C14H13BrClN3O3 (P-1) / r2SCAN with spin–orbit coupling / valence-band spin splitting 0.00 meV / valence-band linear Rashba/Dresselhaus spin-splitting coefficient 0.00 eV Å / spin splitting ΔCB 0.00 meV / CB spin-splitting coefficient α 0.00 eV Å
Hf6NbAl5 intermetallic (Cmmm) / r2SCAN / real part ε1 of the complex permittivity for 633 nm light -0.16 / imaginary permittivity ε″ at 633 nm 25
Sc3Mg3PdPt2 (P-62m) / r2SCAN / perceptual lightness L* 82 / a* -1 / colour coordinate b* 10 / C* value in CIELAB color space 10
NaCaFe2Si4O12 (P1) / HSE06 / theoretical band gap 1.41 eV